Within HSEsol, the thallium fluoride TlF3 (space group Pnma) is found to have a calculated smallest direct gap of 3.244 eV. Within DFT-HSE06, a (1 1 0)-oriented surface of Bi3SbS6 (space group Cmc21) (8.5 Å slab) is found to have a calculated smallest direct gap of 2.210 eV. Within DFT-HSE06, a (10-10)-oriented surface of magnesium silver chloride MgAgCl3 (space group P-31m) (5.7 Å slab) is found to have a calculated smallest direct gap of 4.849 eV. Within LAK, the (010) surface of SnSiGe2 (space group Pmc21) (7.1 Å film, hydrogen-capped) is found to have a calculated smallest direct gap of 1.064 eV. Within DFT-HSE06, SnGeSTe (space group Pm) is found to have a calculated smallest direct gap of 1.070 eV and a hole mass (harmonic mean over directions) of 0.253 m_e. Within DFT-HSE06, the (11-20) surface of PbSe (space group P63/mmc) (4.2 Å film) is found to have a calculated smallest direct gap of 2.146 eV. In experiments on bulk PbSe (rocksalt, Fm-3m), the smallest direct gap is 0.29 eV (300 K, direct). A film with its surfaces parallel to the (100) planes of cadmium mercury sulfide CdHgS2 (~10 Å thick ({110} of the parent cubic lattice), outermost S replaced by Te) was studied in sX-LDA, where its calculated smallest direct gap equals 0.958 eV. RhTeBr (space group P3m1) was studied in HSE06+D3(BJ), where its calculated smallest direct gap equals 2.119 eV and its hole mass (harmonic mean over directions) equals 1.084 m_e. A film with its surfaces parallel to the (010) planes of magnesium cadmium selenide MgCd4Se5 (~9 Å thick ({110} of the parent cubic lattice), outermost Se replaced by Te) was studied in PBEsol+D3, where its calculated smallest direct gap equals 1.444 eV. A (11-20)-oriented surface of strontium palladium fluoride SrPdF6 (space group R-3m) (14.5 Å slab) was studied in DFT-HSE06, where its calculated smallest direct gap equals 4.171 eV. A (0001)-oriented surface of lithium arsenide Li3As (space group P63/mmc) (3.9 Å slab) was studied in DFT-HSE06, where its calculated smallest direct gap equals 1.561 eV. The (100) surface of CuIrS2 (space group C2/m) (17.5 Å film) was studied in DFT-HSE06, where its calculated smallest direct gap equals 1.694 eV. Within rMGGAC, Mo2S2SeTe (space group Cm) is found to have a calculated smallest direct gap of 1.456 eV. A 2D sheet of C3NH5Br (space group P-1) (1-layer-thick film) was studied in r2SCAN+D3(BJ), where its calculated smallest direct gap equals 4.207 eV. Within PBEsol+D3(BJ), BaCaAsF (space group P4/nmm) is found to have a calculated smallest direct gap of 1.644 eV. A (11-20)-oriented surface of InAl3As3Sb (space group P3m1) (4.2 Å slab) was studied in N12-SX, where its calculated smallest direct gap equals 2.588 eV.